formula  symmetry  case  theory  strain energy E_s [meV atom⁻¹]  average in-plane stress (tensile positive) [GPa]
Zr2TaNbN4  P-6m2  ε_biax = +1.5% in the (11-20) plane, all other strains zero  PET-OMat-S (machine-learned potential)  10.13  9.075